Q: What does DD-r²SCAN give for an aluminum atom occupying a zirconium lattice site in m-zirconium dioxide (N↑ − N↓ equivalent to 1 μB at q = 0 and 0 μB at q = -1) (remark: the same atoms are lower as another defect; from an extrapolated curve; such barriers missed their lab check, and real ones can be far lower)?
A: The Marcus capture barrier (electron capture at charge 0) is 1.79 eV.

Task: estimate the DD-r²SCAN result for a defect pair of a beryllium atom occupying an aluminum lattice site and a missing aluminum atom in wurtzite aluminum nitride (N↑ − N↓ equivalent to 0 μB at q = 0 and 1 μB at q = -1) (remark: the spin is unsure; may be a broken-symmetry spin state; such barriers missed their lab check, and real ones can be far lower).
Answer: Marcus capture barrier (hole capture at charge -1) 0.66 eV

Task: estimate the r2SCAN result for a rhodium atom occupying a hafnium lattice site in monoclinic hafnia (space group P2$_1$/c, no. 14) (N↑ − N↓ equivalent to 1 μB at q = 0 and 0 μB at q = -1) (remark: the host also self-traps holes; such barriers missed their lab check, and real ones can be far lower).
Answer: Marcus capture barrier (hole capture at charge -1) 0.10 eV

Task: estimate the HSE06 result for palladium on a lattice site in diamond cubic silicon (space group Fd$\bar{3}$m, no. 227) (N↑ − N↓ equivalent to 0 μB at q = 0 and 1 μB at q = -1) (remark: the spin is unsure; the carrier changes its orbital on the way; such barriers missed their lab check, and real ones can be far lower).
Answer: Marcus capture barrier (electron capture at charge 0) 0.02 eV

Task: estimate the HSE06 result for a missing gallium atom in beta-gallium(III) oxide (on Ga bonded to 4 O at 1.84 Å on average, magnetization 1 μB per cell at charge -2 and 0 μB per cell at charge -3, not the lowest-energy form at charge -2) (remark: one charge is never the lowest (negative U); the carrier changes its orbital on the way; the host also self-traps holes; such barriers missed their lab check, and real ones can be far lower).
Answer: Marcus capture barrier (hole capture at charge -3) 0.09 eV

Q: What does HISS give for C on Si's site in α-quartz SiO2 (space group P3221) (net spin 1 μB at charge +1 and 0 μB at charge 0) (remark: other motions may carry the capture; one vibration describes it poorly; the carrier changes its orbital on the way; from an extrapolated curve; such barriers missed their lab check, and real ones can be far lower)?
A: The Marcus capture barrier (electron capture at charge +1) is 1.81 eV.

Q: What does HISS give for F on C's site next to a vacancy of Si in 4H-SiC (space group P63mc) (on the hexagonal site of C and the quasi-cubic site of Si, net spin 0 μB at charge -1 and 1 μB at charge -2, in a metastable form at charge -2) (remark: such barriers missed their lab check, and real ones can be far lower)?
A: The Marcus capture barrier (electron capture at charge -1) is 0.00 eV and the Marcus capture barrier (hole capture at charge -2) is 2.11 eV.

Task: estimate the HSE06 result for Ga on Ge's site next to a vacancy of Ge in diamond-cubic Ge (space group Fd-3m) (net spin 0 μB at charge -1 and 1 μB at charge -2) (remark: the spin is unsure; other motions may carry the capture; depends on the cell's size; such barriers missed their lab check, and real ones can be far lower).
Answer: Marcus capture barrier (hole capture at charge -2) 0.65 eV

Task: estimate the r2SCAN result for a phosphorus atom occupying an aluminum lattice site in sapphire (aluminum oxide) (N↑ − N↓ equivalent to 0 μB at q = -2 and 1 μB at q = -3) (remark: one charge is never the lowest (negative U); from an extrapolated curve; such barriers missed their lab check, and real ones can be far lower).
Answer: Marcus capture barrier (electron capture at charge -2) 0.25 eV and Marcus capture barrier (hole capture at charge -3) 2.05 eV

Task: estimate the HSE06 result for a missing nitrogen atom in β-silicon nitride (N site, CN = 3 (Si), d$_{avg}$ = 1.73 Å, M = 0 μB (q = +3), 1 μB (q = +2)) (remark: one charge is never the lowest (negative U); such barriers missed their lab check, and real ones can be far lower).
Answer: Marcus capture barrier (electron capture at charge +3) 1.02 eV, classical capture barrier from the configuration-coordinate curves (hole capture at charge +2) 0.09 eV and Marcus capture barrier (hole capture at charge +2) 0.09 eV

Task: estimate the HSE06 result for Cd on Si's site in zinc-blende SiGe (space group F-43m) (an ordered alloy, net spin 2 μB at charge 0 and 1 μB at charge -1) (remark: the spin is unsure; from an extrapolated curve; such barriers missed their lab check, and real ones can be far lower).
Answer: Marcus capture barrier (electron capture at charge 0) 1.38 eV, classical capture barrier from the configuration-coordinate curves (hole capture at charge -1) 0.21 eV and Marcus capture barrier (hole capture at charge -1) 0.10 eV

Task: estimate the DD-r²SCAN result for an iridium atom occupying an indium lattice site in ZB indium phosphide (N↑ − N↓ equivalent to 0 μB at q = +2 and 1 μB at q = +1) (remark: such barriers missed their lab check, and real ones can be far lower).
Answer: Marcus capture barrier (electron capture at charge +2) 1.32 eV, classical capture barrier from the configuration-coordinate curves (hole capture at charge +1) 0.06 eV and Marcus capture barrier (hole capture at charge +1) 0.05 eV